First-principles data

We ran r2SCAN ΔSCF on a Zn atom (neighbours O at 1.87, 2.10, 2.21 and 2.30 Å; H at 1.67 Å; nearest metal Zn at 2.62 Å; 1.67 Å from the defect) at interstitial H (charge -1; as H on metal; nearest metals Zn at 1.7 Å, Zn at 1.7 Å, Zn at 2.4 Å, Zn at 2.5 Å and Zn at 3.0 Å) in a-InGaZnO4 model prepared by cooling at 270 K/ps (remark: not checked against measurements; a learned potential made the glass; usually not the lowest form at this charge; without the cell's charged background, about 0.2 eV higher per unit of positive charge) and found that its Zn 2p core-level binding energy shift relative to the Zn average in the defect-free film is -0.17 eV.